{"compound": "rhombohedral Pd₃Sn₂S₂", "space_group": "R3̄m, No. 166", "method": "r2SCAN+rVV10", "energy of formation [eV/atom]": -0.45}
{"compound": "monoclinic TaPtTe₃", "space_group": "C2/m, No. 12", "method": "r2SCAN+rVV10", "energy of formation [eV/atom]": -0.42}
{"compound": "trigonal Ta₃CN", "space_group": "P3m1, No. 156", "method": "r2SCAN", "energy of formation [eV/atom]": -0.83}
{"compound": "BaZnTi2N4", "space_group": "P6322", "method": "r2SCAN", "energy of formation [eV/atom]": -1.28}